DFT results

A gallium vacancy next to fluorine on the oxygen site (V<sub>Ga</sub>–F<sub>O</sub>) in monoclinic Ga<sub>2</sub>O<sub>3</sub> (charge +1, spin 3/2, on the Ga site with 4 O at a mean 1.84 Å and the O site with 3 Ga at a mean 1.91 Å, about Cs symmetry, nucleus: O with 2 Ga at 1.87 to 1.99 Å, with the most spin, mean of 2 alike) was studied in r2SCAN on HSE06 geometries (remark: the ground state is unsure), where its quadrupole coupling eQVzz/h of ¹⁷O equals -12.1 MHz and its net spin on the atom (in its Voronoi cell) equals 0.840 electrons.
Within DD-PBE0 on HSE06 geometries, iron on the titanium site (Fe<sub>Ti</sub>) in rutile TiO<sub>2</sub> (charge +1, spin 3/2, about C2v symmetry, nucleus: O with 3 Ti at 1.92 to 2.03 Å, 3.54 Å from the atom with the most spin, mean of 2 alike) (remark: this charge is never the stable one; the ground state is unsure; the sign means little, as η is near 1) is found to have a quadrupole coupling eQVzz/h of ¹⁷O of -1.46 MHz.
Within r2SCAN on HSE06 geometries, N on O's site next to interstitial F in α-quartz SiO2 (P3221) (charge -1, spin 1/2, about C1 symmetry, nucleus: O with 2 Si at 1.61 Å, 3.35 Å from the atom with the most spin) is found to have a quadrupole coupling eQVzz/h of ¹⁷O of -5.34 MHz and a net spin on the atom (in its Voronoi cell) of 0.006 electrons.
Silver on the gallium site (Ag<sub>Ga</sub>) in InGaZnO<sub>4</sub> (P2/m, #10) (Ga and Zn ordered in rows, charge +1, spin 1/2, about Cs symmetry, nucleus: O with 2 Ga at 1.89 to 1.91 Å and 1 Zn at 2.02 Å, 2.62 Å from the atom with the most spin, mean of 2 alike) was studied in r2SCAN on HSE06 geometries, where its quadrupole coupling eQVzz/h of ¹⁷O equals 4.50 MHz and its net spin on the atom (in its Voronoi cell) equals 0.037 electrons.
An oxygen vacancy (V<sub>O</sub>) in α-Al<sub>2</sub>O<sub>3</sub> (R-3c, #167) (charge +1, spin 1/2, about C2 symmetry, nucleus: O with 4 Al at 1.84 to 1.98 Å, 1.84 Å from the atom with the most spin, mean of 2 alike) was studied in r2SCAN on HSE06 geometries, where its quadrupole coupling eQVzz/h of ¹⁷O equals 2.13 MHz and its net spin on the atom (in its Voronoi cell) equals 0.019 electrons.
Carbon on the oxygen site (C<sub>O</sub>) in monoclinic HfO<sub>2</sub> (P2<sub>1</sub>/c, #14) (charge +3, spin 1/2, on the O site with 3 Hf at a mean 2.08 Å, about C1 symmetry, nucleus: O with 1 C at 1.38 Å and 2 Hf at 2.20 Å, 1.38 Å from the atom with the most spin) was studied in r2SCAN on HSE06 geometries, where its quadrupole coupling eQVzz/h of ¹⁷O equals -7.38 MHz and its net spin on the atom (in its Voronoi cell) equals 0.105 electrons.
A hydrogen interstitial next to an oxygen vacancy (H<sub>i</sub>–V<sub>O</sub>) in quartz-type GeO<sub>2</sub> (charge 0, spin 1/2, about C1 symmetry, nucleus: O with 2 Ge at 1.72 to 1.81 Å, 1.81 Å from the atom with the most spin) was studied in r2SCAN on HSE06 geometries (remark: this charge is never the stable one), where its quadrupole coupling eQVzz/h of ¹⁷O equals -6.69 MHz and its net spin on the atom (in its Voronoi cell) equals 0.065 electrons.
Interstitial N in wurtzite ZnO (P63mc) (charge +2, spin 1/2, about Cs symmetry, nucleus: O with 4 Zn at 1.93 to 1.97 Å, 2.71 Å from the atom with the most spin, mean of 2 alike) was studied in r2SCAN on HSE06 geometries (remark: this charge is never the stable one; the sign means little, as η is near 1), where its quadrupole coupling eQVzz/h of ¹⁷O equals -1.84 MHz.
Within r2SCAN on HSE06 geometries, nitrogen on the oxygen site (N<sub>O</sub>) in monoclinic ZrO<sub>2</sub> (P2<sub>1</sub>/c, #14) (charge 0, spin 1/2, on the O site with 3 Zr at a mean 2.09 Å, about C1 symmetry, nucleus: O with 3 Zr at 2.05 to 2.16 Å, 2.83 Å from the atom with the most spin) (remark: this charge is never the stable one) is found to have a quadrupole coupling eQVzz/h of ¹⁷O of -0.65 MHz and a net spin on the atom (in its Voronoi cell) of 0.034 electrons.
Copper on the hafnium site (Cu<sub>Hf</sub>) in HfZrO<sub>4</sub> (Pc, #7) (polar orthorhombic phase, Hf and Zr in alternate (001) planes, charge -1, spin 1, about C1 symmetry, nucleus: O with 1 Cu at 2.07 Å, 2 Zr at 2.14 to 2.28 Å and 1 Hf at 2.25 Å, 2.07 Å from the atom with the most spin) was studied in r2SCAN on HSE06 geometries, where its quadrupole coupling eQVzz/h of ¹⁷O equals -2.74 MHz and its net spin on the atom (in its Voronoi cell) equals 0.130 electrons.
Within r2SCAN on HSE06 geometries, an indium vacancy next to tin on the indium site (V<sub>In</sub>–Sn<sub>In</sub>) in c-In<sub>2</sub>O<sub>3</sub> (charge -1, spin 1/2, on the In site with 6 O at a mean 2.18 Å and the In site with 6 O at a mean 2.19 Å, about C1 symmetry, nucleus: O with 3 In at 2.10 to 2.13 Å, 3.04 Å from the atom with the most spin) (remark: this charge is never the stable one) is found to have a quadrupole coupling eQVzz/h of ¹⁷O of 2.11 MHz and a net spin on the atom (in its Voronoi cell) of 0.091 electrons.